Calculated properties

1. Ag20Bi3RuF32 (I-42m, no. 121): r²SCAN density 7.09 g/cm³, energy above competing phases 44 meV/atom, cohesive energy 3.26 eV/atom
2. Al2Ge5O13 (P-1, no. 2): r²SCAN+rVV10 density 5.68 g/cm³, energy above competing phases 15 meV/atom, cohesive energy 5.50 eV/atom
3. W2OsN (P6_3/mmc, no. 194): r²SCAN density 18.90 g/cm³, energy above competing phases 16 meV/atom, cohesive energy 7.49 eV/atom, states at Fermi level 0.30 per eV per atom
4. tribarium silicate (I4/mcm, no. 140): r²SCAN density 5.75 g/cm³, energy above competing phases -5 meV/atom, cohesive energy 5.93 eV/atom
5. Sm4Cd2PdPtO12 (P-1, no. 2): r²SCAN density 8.48 g/cm³, energy above competing phases 16 meV/atom
6. Cs15AgCa16I16Br32 (Cm): r²SCAN0 density 3.87 g/cm³, energy above competing phases 18 meV/atom
7. Ta3O2 (P4/mmm): r²SCAN density 13.21 g/cm³, energy above competing phases 268 meV/atom, cohesive energy 7.39 eV/atom, states at Fermi level 0.52 per eV per atom
8. HfTaC2 (I41/amd): r²SCAN density 13.59 g/cm³, energy above competing phases 15 meV/atom, cohesive energy 8.30 eV/atom, states at Fermi level 0.26 per eV per atom; vs experiment: Ta0.5Hf0.5C (alloy, rock salt, Fm-3m): density 13.6 g/cm³ (X-ray diffraction)
9. Fe4Co5 (I4/mmm, no. 139): r²SCAN density 8.41 g/cm³, energy above competing phases 51 meV/atom, cohesive energy 4.84 eV/atom, states at Fermi level 0.60 per eV per atom
10. ScHfPd2 (Fm-3m, no. 225): r²SCAN density 10.05 g/cm³, energy above competing phases 51 meV/atom, cohesive energy 5.39 eV/atom, states at Fermi level 0.84 per eV per atom
11. La3ThNb8Al16 (I4/mmm, no. 139): r²SCAN density 5.59 g/cm³, energy above competing phases 51 meV/atom, cohesive energy 4.93 eV/atom, states at Fermi level 0.70 per eV per atom
12. ThTiN2 (Pnma, no. 62): r²SCAN density 9.58 g/cm³, energy above competing phases 58 meV/atom, cohesive energy 6.83 eV/atom, states at Fermi level 0.40 per eV per atom
13. NbZnAl2 (I-4m2): r²SCAN density 5.65 g/cm³, cohesive energy 4.08 eV/atom, states at Fermi level 0.352 per eV per atom
14. RbKPd4 (F-43m): r²SCAN density 7.40 g/cm³, energy above competing phases 45 meV/atom, cohesive energy 2.99 eV/atom, states at Fermi level 0.63 per eV per atom
15. AZTS (I-42m, no. 121): r²SCAN density 4.78 g/cm³, energy above competing phases 20 meV/atom, cohesive energy 3.27 eV/atom; vs experiment: Ag2ZnSnS4 (pirquitasite, I-4): density 4.822 g/cm³ (X-ray density, natural mineral)
16. paramontroseite vanadium(IV) oxide: r²SCAN+U density 4.27 g/cm³, energy above competing phases 55 meV/atom; vs experiment: density 4 g/cm³ (paramontroseite, orthorhombic)
17. hafnium diantimonide (I4/mcm, no. 140): r²SCAN+rVV10 density 9.91 g/cm³, energy above competing phases 7 meV/atom, cohesive energy 4.58 eV/atom, states at Fermi level 0.14 per eV per atom
18. Mn2Ni4InGa (P4/mmm): r²SCAN density 8.57 g/cm³, cohesive energy 4.09 eV/atom, states at Fermi level 0.407 per eV per atom
19. Ti2Ga5Ge (P-4m2, no. 115): GGA-PBEsol density 7.06 g/cm³, energy above competing phases 6 meV/atom, states at Fermi level 0.24 per eV per atom
20. diiron nickel tetraoxide (I-42d, no. 122): r²SCAN density 5.44 g/cm³, energy above competing phases -46 meV/atom, cohesive energy 5.19 eV/atom; vs experiment: NiFe2O4 (trevorite, Fd-3m): density 5.37 g/cm³ (X-ray)
21. Np4CN3 (P4/mmm, no. 123): r²SCAN density 13.51 g/cm³, cohesive energy 6.15 eV/atom
22. Cu2HgSnSe2S2 (C2): r²SCAN+rVV10 density 6.14 g/cm³, energy above competing phases 25 meV/atom, cohesive energy 3.36 eV/atom, states at Fermi level 0.00 per eV per atom
23. KZr3O2N2 (P63mc): GGA-PBEsol density 6.03 g/cm³, energy above competing phases 59 meV/atom, states at Fermi level 0.49 per eV per atom
24. Cd6ZnSb2Te4 (C2, no. 5): r²SCAN+rVV10 density 5.90 g/cm³, energy above competing phases 25 meV/atom, cohesive energy 2.26 eV/atom
25. AuGaO2 (P4_2/mmc, no. 131): r²SCAN density 8.46 g/cm³, energy above competing phases 125 meV/atom, cohesive energy 4.20 eV/atom
26. Hf4Zr2N5 (C2/m, no. 12): r²SCAN density 11.40 g/cm³, energy above competing phases 47 meV/atom, cohesive energy 7.28 eV/atom, states at Fermi level 0.38 per eV per atom
27. HfTaN3 (R3c, no. 161): r²SCAN density 11.09 g/cm³, energy above competing phases 39 meV/atom, cohesive energy 7.25 eV/atom
28. Cu3Ga2IrO6 (P63/mcm): r²SCAN density 7.57 g/cm³, energy above competing phases 46 meV/atom, cohesive energy 4.67 eV/atom
29. Hf4Sn2N3 (Cmcm, no. 63): r²SCAN density 11.72 g/cm³, energy above competing phases 140 meV/atom, cohesive energy 6.37 eV/atom, states at Fermi level 0.26 per eV per atom
30. ZrNb2N4 (P6_3/mmc, no. 194): r²SCAN density 7.22 g/cm³, energy above competing phases 197 meV/atom, cohesive energy 6.60 eV/atom
31. Rb3Bi7O9Se3 (P63): r²SCAN density 5.77 g/cm³, energy above competing phases 32 meV/atom, cohesive energy 3.54 eV/atom
32. Mo4InB4 (Immm, no. 71): r²SCAN density 8.42 g/cm³, cohesive energy 5.96 eV/atom, states at Fermi level 0.36 per eV per atom